First-principles data

compound	space group	theory	result
V-Pd-Al compound VPd14Al	#123	DFT-r2SCAN	local magnetic moment on V 1.56 μ_B
ZnTiV(PO4)3	#9	r2SCAN+U	local magnetic moment on V 1.49 μ_B
TaMn2Ni9	P4/mmm	DFT-r2SCAN	local magnetic moment on Ta -0.06 μ_B; local magnetic moment on Mn 3.67 μ_B
Co-Ni-Al compound CoNi2Al3	#123	DFT-r2SCAN	local magnetic moment on Co 0.82 μ_B; local magnetic moment on Ni 0.14 μ_B